First-principles data

[rev-vdW-DF2] (101)-oriented alpha-cristobalite SiO₂ with 4.9 Q3 Si-OH surface sites per nm², band of the scissor of CH2 bonded to C and N (mixed with the antisymmetric deformation of CH3 bonded to C; 2 modes per cell) at the reacting site after the step O-H* + SiMe3(NEt2) → O-SiMe2(NEt2)* + CH4, computational cell 1.6 nm² in area (remark: such values missed their lab check in r2SCAN+rVV10; the product may have lower forms): harmonic wavenumber (intensity-weighted mean) = 1457 cm-1